K2BeS2 (Ibam); HSE06; computed energy gap 4.26 eV
AgAuF4 (C2/m); HSE06; computed energy gap 2.79 eV
Mn(BF4)F (C2/c); r²SCAN+U; computed energy gap 4.93 eV
Lu4Ni3O9 (C2/m); HSE06; computed energy gap 3.58 eV